Computed values

compound	space group	functional	computed band gap with spin-orbit coupling [eV]
Pt₅MnSb	P4/mmm	DFT (r2SCAN)	0.00